First-principles data

RPBE predicts that substitutional Ni at the Al site of the Σ5 (310)[001] symmetric tilt grain boundary in CsCl-type RuAl (0.84 nm² per solute atom) (remark: not checked against measurements) has a ΔE_seg for the lowest-energy segregation site, bulk RuAl substitutional reference (negative = attractive) of -0.62 eV.